DFT results

At the HSE level, niobium-site iridium (Ir_Nb) in ferroelectric LiNbO3 (R3c) shows a distance between Ir and its nearest neighbor O in the +4 charge state of 1.79 angstrom, a distance of the Ir atom from the lattice site, charge +4 of 0.21 angstrom, a distance between Ir and its nearest neighbor O in the +3 charge state of 1.78 angstrom, a distance of the Ir atom from the lattice site, charge +3 of 0.18 angstrom, a distance between Ir and its nearest neighbor O in the +2 charge state of 1.81 angstrom and a distance of the Ir atom from the lattice site, charge +2 of 0.15 angstrom.